- Nb₂CN (I4/mmm, #139): DFT (LDA) (remark: doubtful: it includes the strain energy of another functional's geometry) E_f -1.13 eV/atom
- Ta₂CaSrO₆ (I4̄2m, #121): DFT (PBEsol) E_f -2.95 eV/atom
- Zr₃C₂ (P6₃/mmc, #194): DFT (LDA) (remark: doubtful: it includes the strain energy of another functional's geometry) E_f -0.75 eV/atom
- Ni₃Dy₂Si₆ (Cmmm, #65): DFT (PBE) E_f -0.46 eV/atom
- CsCl-type ruthenium monoaluminide: DFT (PBEsol) E_f -0.63 eV/atom; vs measured: formation enthalpy = -120 kJ/mol
- Al₃ScO₆ (Cm, #8): MACE-MPA-0+D3(BJ) (machine-learned potential) E_f -3.12 eV/atom
- NbSTe (P6̄m2, #187): DFT (r2SCAN) (remark: doubtful: it includes the strain energy of another functional's geometry) E_f -0.79 eV/atom
- Li8SrMgB4O12 (P2/m): SCAN (remark: doubtful: it includes the strain energy of another functional's geometry) E_f -2.63 eV/atom
- InAgCs₂I₆ double perovskite: r²SCAN+D3(BJ)+SOC E_f -1.25 eV/atom
- Ni₃CoSi₈ (P4/mmm, #123): SevenNet-l3i5 (machine-learned potential) E_f -0.40 eV/atom
- KBeN (Cmce): PET-MAD-S 1.6 (machine-learned potential) E_f -0.67 eV/atom
- Ni₃Fe₂Mn (P2/m, #10): DFT (PBE) E_f -0.03 eV/atom
- ScGaSnO5 (P2/m): DFT (PBE) E_f -2.31 eV/atom
- SnNbS₃Se (P3m1, #156): DFT (PBE) (remark: doubtful: it includes the strain energy of another functional's geometry) E_f -0.57 eV/atom
- ordered CoGe₀.₅Si₀.₅ (Pmn2₁, #31): SCAN (remark: doubtful: it includes the strain energy of another functional's geometry) E_f -0.33 eV/atom
- trimanganese silicide (Mn₃Si) (Pm3̄m, #221): LAK (remark: doubtful) E_f -0.04 eV/atom; vs measured: Mn3Si (Fm-3m): formation enthalpy = -114 kJ/mol, or -0.295 eV/atom (298 K)